Simulation summary

Cs2HfO3 [Cmce] by HSE06 -> ΔEf -2.45 eV atom⁻¹
BaPRu [P4/nmm] by r2SCAN+rVV10 -> ΔEf -0.97 eV atom⁻¹
LiMgO12Ta4 [Cmmm] by r2SCAN -> ΔEf -2.91 eV atom⁻¹
As2S6Ti3 [R-3m] by r2SCAN+rVV10 -> ΔEf -1.23 eV atom⁻¹